First-principles data

Crystal  Case  Method  Remark  Log10 of the forward rate constant in s⁻¹ (200 °C)  Log10 of the forward rate constant in s⁻¹ (300 °C)  Log10 of the forward rate constant in s⁻¹ (400 °C)  Log10 of the reaction probability per collision from the gas (300 °C, if the layer doesn't block it)
reaction Rh(hfac)(CO)2* → Rh(hfac)(CO)* + CO* on Rh(111) precovered with 2.5 CH3 per nm²  1.57 nm² cell, hfac: hexafluoroacetylacetonate  harmonic transition-state theory on rev-vdW-DF2  this method missed its lab check on clean surfaces' barriers; the search may have missed a lower arrangement of the layer; may be too fast, as any rise to the separated fragments isn't counted  8.3  9.3  9.9  0.0